- the reaction HCHO* → CH2* + O* on Al/Rh-terminated RhAl(110): rev-vdW-DF2 (remark: not checked against measurements) reaction energy (each species adsorbed separately) -0.38 eV
- amorphous phase of Si2N2O, reaction Si-O + H2O → Si-OH + H-O of one molecule with one Si-O bond, at one 1.63 Å bond picked for a low transition state, with the attacked Si bonded to 3 O and 1 N, and the leaving O to 2 Si at an angle of 122° to the bond, in the product: r²SCAN+rVV10 (remark: a learned potential made the glass; the attacked bond doesn't fully break) distance from the attacked Si to the leaving O 1.93 Å, distance from the attacked Si to the molecule's O 1.67 Å, distance from the molecule's O to the transferred H 2.12 Å, distance from the leaving O to the transferred H 0.99 Å
- Mg at the bcc Mo Σ11 (332)[1-10] symmetric tilt boundary, one solute atom per 0.93 nm²: PBEsol (remark: only its sign in r2SCAN was checked against measurements) Rice-Wang change in the work of separation per solute atom (negative if embrittling) (solute at its most stable site on either fracture surface) -1.70 eV
- dimerized Si(100)-(2×1), θ(H) = 1 ML, one H on every dimer atom, reaction Si-H* + ZrCp(NMe2)3 → Si-Zr(C5H5)(NMe2)2* + HNMe2 (ligand exchange on a hydrogen-ended surface), 1.18 nm² cell: HSE06-D3(BJ)//r²SCAN+rVV10 (remark: not checked against measurements; a lower path may exist) activation barrier (from the adsorbed state) 0.52 eV, transition-state energy (relative to the separated reactants) -0.30 eV, reverse barrier (from the adsorbed products) 0.62 eV, overall barrier (largest rise from any state to a later one, desorption included) 0.52 eV
- first transition state in the aqueous cleavage of the B-O bond of B(OH)2-OSi(OH)3 (a cluster model of borosilicate glass) by HF, 3 further explicit waters, etchant at 1 mol/L, associative path; at this point: B-F forms and H transfer: ωB97M-V/SMD//B3LYP-D4 B-O Wiberg bond order (bond to the leaving group) 0.89, intrinsic atomic orbital charge on the central B 0.95 e, intrinsic atomic orbital charge on the leaving O -0.88 e, B-F Wiberg bond order (forming bond) 0.27
- 4H-silicon carbide, complex formed by P on the Si site and a missing C atom (P_Si–v_C), 4H polytype, charge 0, spin 1/2, on the quasi-cubic site of C and the quasi-cubic site of Si, about Cs symmetry: DD-PBE0 on HSE06 geometries net spin on all the C atoms 0.29 electrons, net spin on all the P atoms 0.03 electrons, net spin on all the Si atoms 0.68 electrons
- the gas-phase ligand exchange Ir(CH2CHCH2)(CO)3 + Si2H6 → IrH(CO)3 + CH2CHCH2SiH2SiH3: PBE0-D3(BJ)//ωB97X-D3(BJ) (remark: not checked against measurements) reaction enthalpy at 298 K 16.3 kJ/mol
- β-Si3N4(0001) with 6.0 NH2 and 6.0 NH per nm², band of the rock of NH2 bonded to Si (the lower in wavenumber of 2 such; 2 modes per cell) at the reacting site after the step N-H* + MoF6 → N-MoF5* + HF, 1.5 nm² cell: PBEsol (remark: not checked against measurements; the product may have lower forms; less sure, as it couples to atoms that were held; rough, from few k-points) infrared intensity (per cell, summed over both in-plane directions) 280 km/mol
- HfF4(100), reaction Hf* + 4 F* + 3 Zn(C2H5)2(g) → Hf vacancy + HfF(C2H5)3(g) + 3 ZnF(C2H5)(g) at a top Hf atom (originally bonded to 6 F), 1.52 nm² cell: RPBE//r²SCAN+rVV10 (remark: r2SCAN+rVV10 missed its lab check on which materials etch) overall reaction energy per atom removed 4.43 eV
- gaseous AlF2Br, name: bromodifluoroaluminium: B2GP-PLYP-D3(BJ)//ωB97X-D3(BJ) (remark: not checked against measurements) vertical electron affinity 0.18 eV, adiabatic electron affinity 1.15 eV, anion vertical detachment energy 2.39 eV
- near-interface trivalent silicon (two Si back bonds, one O back bond), Al2O3/SiO2 bilayer on Si(001), 0.5 Å into the Si from interface 4, the lower (001) face of Si against SiO2: r2SCAN (remark: one site in one model; the same calculation in HSE06 failed its lab check) transition level above valence band of Si (+1/0) 0.14 eV
- a-In–Ga–Zn–O with cation ratio In:Ga:Zn = 1:1:4, O atom (neighbours Ga at 1.90 Å (which has 4 O), Zn at 1.94 Å (4 O), Zn at 1.98 Å (3 O), Zn at 2.05 Å (3 O); 3.17 Å from the defect) at an O vacancy (charge 0; the missing O was bonded to 4 Zn; nearest metals Zn at 1.5 Å, Zn at 1.8 Å, Zn at 1.9 Å, Zn at 3.2 Å and Zn at 3.3 Å), 1 eV broadening, energy scale calibrated to ZnO's measured peak: r²SCAN with half a core hole (remark: not checked against measurements; a learned potential made the glass) peak cross-section of the O K-edge absorption (1st of 4 peaks) 0.92 Mb, peak cross-section of the O K-edge absorption (2nd of 4 peaks) 1.07 Mb, peak cross-section of the O K-edge absorption (3rd of 4 peaks) 1.19 Mb, peak cross-section of the O K-edge absorption (4th of 4 peaks) 0.50 Mb
- bulk diffusion of N in fcc Rh: RPBE (remark: the same calculation in r2SCAN missed its lab check) energy of the substitutional N above the most stable state of N there 1.31 eV, energy of the interstitial N above the most stable state of N there 0.00 eV
- Mg-doped polar orthorhombic ZrO2 (Pca2₁) with Mg on 3.12% of cation sites and charge-compensating vacancies on 1.56% of O sites, (001) film at -1% biaxial strain, one quasi-random Zr31MgO63 cell, uniform polarization reversal through the tetragonal structure: r2SCAN (remark: not checked against measurements) switching barrier 32.9 meV per formula unit, energy of the reversed state relative to the start, with the dopants left in place 8.6 meV per formula unit, spontaneous polarization (half the charge switched along c) 51.0 μC/cm²
- gas-phase reaction Zn(N(CH3)2)(C2H5) → ZnH(N(CH3)2) + C2H4: transition-state theory on ωB97M(2)//PBE0-D3(BJ) with Lindemann falloff (remark: the same calculation in ωB97M-V missed its lab check on main-group rates) log10 of the rate constant in s⁻¹ (300 °C, in 100 Pa of N2) -6.6
- Ru (ruthenium metal) (space group P6_3/mmc, No. 194), in shear on (10-10) along [-12-10], other stresses relaxed: RPBE (remark: not checked against measurements; in r2SCAN an instability sets in before the peak) engineering shear strain at the peak stress 17.5 %
- gas-phase electron-impact dissociative ionization TaF(NH2) + e⁻ → F⁺ + Ta(NH2) + 2e⁻: PBE0-D3(BJ)//ωB97X-D3(BJ) (remark: not checked against measurements; a ground state's spin is unsure) thermochemical threshold energy at 0 K 23.87 eV
- gaseous Bi(NH2)3, name: triamidobismuth: binary-encounter-Bethe (BEB) theory on Hartree-Fock orbitals with an ωB97M-V threshold (remark: not checked against measurements) electron-impact ionization rate coefficient (Maxwellian electrons, kT = 2 eV) 4.8e-16 m³/s, electron-impact ionization rate coefficient (Maxwellian electrons, kT = 3 eV) 3.3e-15 m³/s, electron-impact ionization rate coefficient (Maxwellian electrons, kT = 5 eV) 1.9e-14 m³/s, electron-impact ionization rate coefficient (Maxwellian electrons, kT = 10 eV) 9.1e-14 m³/s
- WF6 adsorbed on hydroxylated bixbyite In2O3(111), with 3.4 bridging OH per nm², coverage 0.56 per nm², intact: r²SCAN+rVV10 (remark: at best metastable, as a reacted form is lower in r2SCAN+rVV10; a bond of the surface opens) shortest bond from adsorbate F to surface In 2.19 Å, shortest bond from adsorbate W to surface O 1.83 Å, shortest hydrogen bond (O-H···F, from the surface's H to the acceptor) 1.96 Å, largest change in W-F bond length on adsorption 0.218 Å
- gaseous CH2OH, name: hydroxymethyl radical: binary-encounter-Bethe (BEB) theory on Hartree-Fock orbitals with an ωB97M-V threshold (remark: not checked against measurements) total electron-impact ionization cross section at 70 eV 4.44 Å², total electron-impact ionization cross section at 100 eV 4.45 Å², total electron-impact ionization cross section at 200 eV 3.70 Å², total electron-impact ionization cross section at 500 eV 2.25 Å², total electron-impact ionization cross section at 1000 eV 1.38 Å²
- amorphous InGaZnO4 of low density (5.53 g/cm³), O atom (bonded to 2 In and 2 Zn; 3.21 Å from the defect) at an O vacancy (charge 0; the missing O was bonded to 1 In, 1 Ga and 1 Zn; nearest metals Ga at 1.6 Å, In at 1.8 Å, Zn at 1.9 Å, Zn at 3.1 Å and Zn at 3.1 Å): HSE06 on r²SCAN geometries (remark: such values missed their lab check; a learned potential made the glass; includes a lasting rearrangement of the glass; the sign means little, as η is near 1) quadrupole coupling C_Q of ¹⁷O 1.89 MHz
- the aqueous equilibrium [Ni(H2O)6]²⁺ + C4H5NO4²⁻ ⇌ [Ni(C4H5NO4)(H2O)3] + 3 H2O, ligand, in any protonation state: iminodiacetate: PBE0-D3(BJ)/SMD//B3LYP-D4 with no outer waters (remark: the same calculation in ωB97M-V/SMD missed its lab check; the method's mean absolute error on like measurements is 8.8 log units) log10 of the binding constant at 25 °C 23.1
- ethyl mercaptan adsorbed on the clean (0001) surface of titanium, coverage 0.84 per nm², intact: rev-vdW-DF2 (remark: the program warned about an electronic state; at best metastable, as a reacted form is lower in r2SCAN+rVV10) shortest bond from adsorbate S to surface Ti 2.46 Å
- dissociation C6H5N3 ⇌ C6H4N3⁻ + H⁺ in water, ligand, in any protonation state: benzotriazole: r²SCAN-D4/SMD//B3LYP-D4 with no outer waters and a literature proton hydration energy (remark: the same calculation in ωB97M-V/SMD missed its lab check; the method's mean absolute error on like measurements is 3.4 log units) pKa at 25 °C 12.5
- gaseous AlCl2(NMe3), name: dichloro(trimethylamine)aluminium: r²SCAN-D4//ωB97X-D3(BJ) (remark: not checked against measurements) vertical ionization energy 7.09 eV, adiabatic ionization energy 5.90 eV, vertical electron affinity 0.34 eV, adiabatic electron affinity 1.04 eV, anion vertical detachment energy 2.02 eV
- amorphous In-Ga-Zn oxide (In:Ga:Zn = 1:1:2), O atom (bonded to 2 In, 1 Ga and 1 Zn; to 2 In and 1 Ga without the defect; 3.85 Å from the defect) at interstitial H (charge +1; as a hydroxyl; nearest metals Zn at 2.3 Å, Ga at 2.4 Å, Ga at 2.7 Å, Zn at 2.9 Å and Zn at 3.1 Å): HSE06 on r²SCAN geometries (remark: such values missed their lab check; a learned potential made the glass; includes a lasting rearrangement of the glass) quadrupole coupling C_Q of ¹⁷O 2.56 MHz
- alpha-Al2O3 (space group R-3c), Ga on Al's site, net spin 1 μB at charge +1 and 0 μB at charge 0: HISS (remark: from an extrapolated curve; such barriers missed their lab check, and real ones can be far lower) Marcus capture barrier (hole capture at charge 0) 0.15 eV
- Hf(OEt)4 adsorbed on bare Cu(111), coverage 0.67 per nm², intact: rev-vdW-DF2 (remark: the same calculation in r2SCAN+rVV10 missed its lab check; counts from the monomer, though the vapour can be largely dimers) adsorption energy (negative if bound) -1.30 eV
- gas-phase reaction TeClI → TeCl + I: a collision-limit estimate on CCSD(T)//PBE0-D3(BJ) (remark: not checked against measurements; spin-orbit coupling is treated only roughly) log10 of an upper bound on the high-pressure rate constant in s⁻¹ (200 °C) -1.6, log10 of an upper bound on the high-pressure rate constant in s⁻¹ (300 °C) 1.3, log10 of an upper bound on the high-pressure rate constant in s⁻¹ (400 °C) 3.4
- SiO2(101) surface (α-cristobalite) bearing 4.9 OH/nm² as single silanols, reaction O-H* + SiMe3(NEt2) → O-SiMe3* + HNEt2 (first ligand exchange), 1.63 nm² cell: rev-vdW-DF2//r²SCAN+rVV10 (remark: not checked against measurements) adsorption energy before reaction (negative if bound) -0.94 eV, reaction energy (from the separated reactants to the separated products) -0.97 eV, reaction energy (from the separated reactants to the adsorbed products, before desorption) -1.32 eV, desorption energy of the gaseous product 0.35 eV
- reaction CH* → C* + H* on Al-terminated γ-TiAl(110): harmonic transition-state theory on optB88-vdW//rev-vdW-DF2 (remark: the same calculation in rev-vdW-DF2 missed its lab check on barriers) log10 of the forward rate constant in s⁻¹ (200 °C) 1.6, log10 of the forward rate constant in s⁻¹ (300 °C) 3.6, log10 of the forward rate constant in s⁻¹ (400 °C) 5.0, log10 of the backward rate constant in s⁻¹ (300 °C, per site at unit coverages) 3.0
- gaseous TaF2Cl2, name: dichlorodifluorotantalum: ωB97M-V//ωB97X-D3(BJ) change in the cation's energy on relaxing from the neutral's geometry -0.88 eV, change in the anion's energy on relaxing from the neutral's geometry -1.04 eV